CoCuAl2 in I4/mmm
functional: DFT-HSE06
density of states within about 0.2 eV of the Fermi level: 0.311 states/eV per atom

MgHf2Pt4Zn in R-3m, -1.2% uniaxial strain along [0001]
functional: r2SCAN+SOC
density of states within about 0.2 eV of the Fermi level: 0.454 states/eV per atom
energy relative to the unstrained cell: 1.355 meV/atom
uniaxial stress, positive in tension: -2.312 GPa

MgCd3 in Pmmn
functional: DFT-PBEsol
reflectance at 589 nm: 86.64 %
extinction coefficient at 589 nm: 5.918
refractive index at 193 nm: 0.099
extinction coefficient at 193 nm: 1.488

LiNdSe2 in R-3m
functional: MS1
computed band gap: 1.3 eV

tin monosulfide (SnS) in Pmn2_1
functional: r2SCAN+rVV10
remark: doubtful: it relaxed to a cell whose proportions differ from the given one's by over 8%
computed band gap: 0.8 eV
experiment: SnS (Pnma): band gap = 1.1 eV

RhNiP in P4/nmm
functional: DFT-PBEsol
elastic constant C33: 461.6 GPa
elastic constant C44: 92.47 GPa
Poisson's ratio (Hill average): 0.336
longitudinal speed of sound in a polycrystal: 6.411 km/s
transverse speed of sound in a polycrystal: 3.184 km/s
elastic Debye temperature: 468.8 K

YTi4Mn5 in P4/mmm
functional: DFT-r2SCAN
remark: doubtful
magnetic moment: 0.7 μB per atom

Zn2Al in Immm
functional: DFT-PBEsol
elastic Debye temperature: 248.7 K

AuAg2Sn4 in C2/m, +1.5% biaxial strain in the (001) plane
functional: DFT-PBEsol
density of states within about 0.2 eV of the Fermi level: 0.405 states/eV per atom
energy relative to the unstrained cell: 3.254 meV/atom
mean in-plane stress, positive in tension: 1.414 GPa

FeCo2Ni in P4/mmm
functional: PET-OMat-S (machine-learned potential)
volume: 11 Å³ per atom

Cd4MgS3Te2 in Cm
functional: DFT-r2SCAN
mean distance from the Mg site to its 4 nearest neighbours: 2.673 Å

Mo3Ir2Cu3 in R32
functional: DFT-PBEsol
formation energy: 0.1 eV per atom